Calculated properties

## N on C's site with added H near the interface of SiO2 on 4H-SiC(11-20), 2.4 Å into the 4H-SiC from interface 1
HSE06 hybrid DFT results
remark: one site in one model; the passivant doesn't stay bonded at the defect
total spin magnetic moment (q = 0): 0.00 μ_B

## Sn adatom defect in free-standing monolayer WS2 (2H phase)
HSE06 hybrid DFT results
remark: such sites, shapes and spins missed their lab check
N_↑ − N_↓ (q = +2): 0.0 μ_B
distance from Sn to the nearest S atom, charge state q = +2: 2.65 Å
z(Sn) − z(outer atomic plane), charge state q = +2: 1.85 Å
Bader charge of the Sn atom in charge state +2: 1.25 e
N_↑ − N_↓ (q = +1): 1 μ_B
distance from Sn to the nearest S atom, charge state q = +1: 2.71 Å

## H_Se in free-standing monolayer InSe
HSE06 hybrid DFT results
remark: such sites, shapes and spins missed their lab check
N_↑ − N_↓ (q = +1): 0.0 μ_B
distance from H to the nearest In atom, charge state q = +1: 2.02 Å
Bader charge of the H atom in charge state +1: -0.46 e
N_↑ − N_↓ (q = 0): 1 μ_B
distance from H to the nearest In atom, charge state q = 0: 1.88 Å
Bader charge of the H atom in charge state 0: -0.43 e

## free-standing 2H-MoS2 monolayer with P at the S site
HSE06 hybrid DFT results
remark: such sites, shapes and spins missed their lab check
N_↑ − N_↓ (q = -1): 0.0 μ_B
distance from P to the nearest Mo atom, charge state q = -1: 2.43 Å
Bader charge of the P atom in charge state -1: -0.44 e